Computed values

When interstitial H near the interface of SiO2 on relaxed Si0.25Ge0.75(001) (distance from interface 1 8.6 Å into Si0.25Ge0.75, charge +1 structure bonded to 1 Ge + 1 Si, charge -1 structure bonded to 1 Si) is calculated with HSE06 (remark: one site in one model; a metastable level; this method missed its lab check), the defect transition level above the valence band of Si0.25Ge0.75 for charge +1 → 0, without lattice relaxation after the transition is 0.69 eV, the relaxation energy after the vertical transition from charge +1 to 0 is 0.08 eV, the defect transition level above the valence band of Si0.25Ge0.75 for charge 0 → +1, without lattice relaxation after the transition is 0.53 eV, the relaxation energy after the vertical transition from charge 0 to +1 is 0.08 eV and the mass-weighted displacement ΔQ between charge states +1 and 0 is 1.7 amu^½ Å.